Computed values

Formula; Symmetry; System; Method; Remark; Substitution energy [eV]
Ge4Ta3Ti3; C2, #5; As_{Ge} defect (site 2 of 3), 1/12 substitution; r2SCAN+SOC; doubtful: it includes the strain energy of another functional's geometry; -0.24
Sr2NiSi3; Pmm2; Co substituting for Ni, 1 in 4; DFT (PBEsol); -; 0.59
BaIrNiZn; R3m, #160; Au_{Zn} defect, 1/8 substitution; HSE06 hybrid DFT; -; 0.28
AuCaP; P6_3/mmc, #194; Sn_{P} defect, 1/8 substitution; WC; doubtful; 1.17
Sc2Se; P-3m1; I substituting for Se, 1 in 9; DFT (PBEsol); -; 2.02
CoNiSi3Ta; R3m, #160; Mn_{Co} defect, 1/4 substitution; HSE06 hybrid DFT; doubtful: it includes the strain energy of another functional's geometry; 2.01
AuIn2; Fm-3m, #225; Si_{Au} defect, 1/8 substitution; AM05; doubtful: it includes the strain energy of another functional's geometry; 1.21
IrSn; P-3m1, #164; Zn_{Sn} defect, 1/18 substitution; MS-PBEl; doubtful: it includes the strain energy of another functional's geometry; 1.49